{"formula": "Au2Bi3", "sg": "P63/mmc", "case": "(0001) surface, 13.3 Å film", "xc": "DFT-PBEsol", "surface energy [J/m2]": 0.59}
{"formula": "As1 Mg1 Pd2", "sg": "Pnma", "case": "neutral palladium on the magnesium site (Pd_Mg), 32-atom cell", "xc": "DFT-r2SCAN", "density of states within about 0.4 eV of the Fermi level [states/eV per atom]": 0.354}
{"formula": "Cu1 Sr2", "sg": "Pnma", "case": "(010)-oriented surface, 4.3 Å film", "xc": "DFT-PBEsol", "theoretical band gap [eV]": 0.00}
{"formula": "Y2NCl3", "sg": "Pbcn", "case": "S substituting for Cl (3-fold site), 1 in 12", "xc": "DFT-HSE06", "theoretical widest gap near the Fermi level [eV]": 2.888, "theoretical gap between filled and empty levels [eV]": 1.487, "net spin moment of the cell [μB]": 1, "largest spin moment on one atom [μB]": 0.741}